DFT results

| compound | symmetry | case | theory | cleavage energy [J/m²] |
|---|---|---|---|---|
| monoclinic ordered Hf0.5Zr0.5SeTe | P2/m | two-dimensional (2D) nanosheet, 1-layer slab | PBE+D3(BJ) | 0.48 |
| In4Se3S | C2/m | sheet, 2 layers | MACE-MPA-0+D3(BJ) (machine-learned potential) | 0.29 |
| TaMoSe4 | Cm | sheet, 2 layers | PBE+D3(BJ) | 0.65 |
| HfSSe | P3m1 | sheet, 3 layers | LDA | 0.32 |
| monoclinic MoSTe | Cm | two-dimensional (2D) nanosheet, 2-layer stack | LDA | 0.26 |
| 1T-tantalum disulfide | - | two-dimensional (2D) nanosheet, 1-layer slab | optB88-vdW | 0.54 |
| monoclinic Sn3S2Se4 | Cm | two-dimensional (2D) nanosheet, 2-layer stack | MACE-MPA-0+D3(BJ) (machine-learned potential) | 0.38 |
| WMoS4 | Pmmn | sheet, 3 layers | PBE+D3(BJ) | 0.56 |
| Sn2SeS3 | P-3m1 | sheet, 1 layer | MACE-MPA-0+D3(BJ) (machine-learned potential) | 0.36 |
| rhombohedral BiSbSeTe2 | R3m | two-dimensional (2D) nanosheet, 1-layer slab | PBE+D3(BJ) | 0.46 |
| tetragonal lead(II) oxide | - | two-dimensional (2D) nanosheet, 2-layer stack | rev-vdW-DF2 | 0.29 |
| Bi3SbS3Te3 | Pm | sheet, 1 layer | PET-MAD-S 1.6+D3(BJ) (machine-learned potential) | 0.32 |